trigonal SrYPt2P2 (P-3m1), (11-20) face, 6.1 Å thin film by r²SCAN → avg. NN distance rNN 2.576 Å, slab thickness d between the centres of the outermost atoms 4.356 Å, smallest interatomic separation 2.335 Å
antiperovskite Sr3GeO (Pnma), (001) face, 14.1 Å thin film by GGA-PBEsol (remark: doubtful: the cell's symmetry or starting geometry may have kept it from a lower structure) → avg. NN distance rNN 2.625 Å